First-principles data

β-Si₃N₄(0001) functionalized with 6.0 NH₂ and 6.0 NH per square nanometer, reaction N-H* + Si2H6 → N-SiH2(SiH3)* + H2 (first ligand exchange), 1.50 nm² supercell; r²SCAN+rVV10 (remark: this method missed its lab check on barriers); E_act (adsorbed reactants → TS) 1.45 eV; saddle-point energy relative to the reactant asymptote 1.10 eV; reverse activation energy relative to the adsorbed products 1.78 eV; maximum rise in energy from any state to a later one on the full reaction and desorption profile 1.45 eV
OH-terminated α-cristobalite SiO₂(101) with 4.9 OH nm⁻² as single silanols, reaction Mg-O-H* + Zr(NMe2)4 → Mg-O-Zr(NMe2)3* + HNMe2 (next cycle's ligand exchange; following O-H* + MgCp2 → O-Mg(C5H5)* + CpH and then O-Mg(C5H5)* + H2O → O-Mg(OH)* + CpH; the grafted Mg is bonded to two O and one OH of the surface), 1.63 nm² supercell; rev-vdW-DF2//r²SCAN+rVV10 (remark: r2SCAN+rVV10 missed its lab check on barriers; a barrierless path may exist; a lower path may exist; the starting surface has a lower form); E_act (adsorbed reactants → TS) 0.32 eV; saddle-point energy relative to the reactant asymptote -1.46 eV; reverse activation energy relative to the adsorbed products 1.12 eV; maximum rise in energy from any state to a later one on the full reaction and desorption profile 1.18 eV
Al₂O₃(11̄02) (α phase, clean surface), etch step *Al + *OH + HCl(g) → *Al-Cl + H2O(g) (HCl turning OH into H2O; once the site has reacted with 1 HCl), 1.22 nm² surface cell; HSE06-D3(BJ)//r²SCAN+rVV10 (remark: not checked against measurements; a higher saddle may lie on the way; the saddle covers only a later part of the step); E_act (adsorbed reactants → TS) 0.68 eV; saddle-point energy relative to the separated-reactant asymptote 0.07 eV
five-coordinate site of α-AlF₃(011̄2), ligand transfer F* + Zn(CH3)2 → CH3* + ZnF(CH3), which hands CH3 to a top Al atom (originally bonded to 5 F), 1.92 nm² surface cell; rev-vdW-DF2//r²SCAN+rVV10 (remark: r2SCAN+rVV10 missed its lab check on barriers; no saddle was found); E(TS) − E(adsorbed state) 2.45 eV